Simulation summary

## AlN (space group P63mc), Sn on Al's site at the threading edge (a-type) dislocation, Burgers vector 1/3⟨11-20⟩, line along [0001], glide plane (1-100), core structure: 4 ring, one defect per 10.0 Å of line
DFT (r2SCAN) results
nearest-neighbor distance of Sn in bulk, q = +1: 2.03 Å
Löwdin partial charge of Sn in the bulk for the +1 charge state: 1.47 e